## MoOCl4 adsorbed on amorphous SiO2 with 4.1 F per nm², coverage 0.69 per nm², intact
r²SCAN+rVV10 results
remark: not checked against measurements; one small patch, and a learned potential made the glass; the surface is metastable, as it has a lower form; at best metastable, as a reacted form is lower in r2SCAN+rVV10
E_ads (negative for stable adsorption): -0.70 eV

## trifluoroacetylacetone (enol) adsorbed on hydroxylated monoclinic HfO2(-111), with 2.3 terminal OH and 2.3 bridging OH per nm², adsorbed as the whole molecule, 0.76 per square nanometre
RPBE-D3//r²SCAN+rVV10 results
remark: not checked against measurements; at best metastable, as a reacted form is lower in r2SCAN+rVV10
E_ads (negative for stable adsorption): -0.70 eV